Simulation summary

A surface Zr atom (bonded to 6 O, and to F of the adsorbate; 1.6 Å below the adsorbate-free surface's top heavy atom) beside intact adsorbed CHF3 on hydroxylated monoclinic ZrO2(-111), with 4.5 bridging OH per nm² (coverage 0.75 per nm²) was studied in HSE06 ΔSCF on r2SCAN+rVV10 geometries (remark: its lab check passed, but had no case like this; less sure for a transition metal in a compound), where its Zr 3d5/2 relative binding energy (substrate line set to zero) equals -0.18 eV.